Formula, System, Functional, Result
gaseous AlHF, name: fluorohydridoaluminium, ωB97X-D3(BJ), d(Al–H) 1.603 Å; d(Al–F) 1.662 Å; angle subtended at Al by F and H 115 degrees
gas-phase ligand exchange Al(CH3CH(CH3)O)(CH3)2 + BH3 → AlH(CH3CH(CH3)O)(CH3) + BH2CH3, -, ωB97X-D3(BJ), "new Al–H bond length in the first product 1.59 Å; first-product Mayer bond order for the newly created Al–H bond 0.96; Hirshfeld atomic charge of aluminum in product 1 0.58 e; B-C distance (new bond, second product) 1.56 Å; Mayer bond order of the second product's new boron–carbon bond 1.16; Hirshfeld charge of the boron atom in the second product 0.18 e"